formula & case & method & remark & reaction energy per molecule (from the uncoated surface and the gas, negative if favourable) [eV] \\
\hline
bare AlN(10-10) & ordered monolayer of the phosphonic acid C11H23O3P (R-PO(OH)2 → RPO3H* + H*, R = undec-10-enyl, H* on a surface anion), 4.32 molecules per nm², 2 per cell & BEEF-vdW on rev-vdW-DF2 geometries & not checked against measurements; protons moved, so the layer isn't quite the equation's product; the molecules pull a cation off the surface, and may etch it & -5.93 \\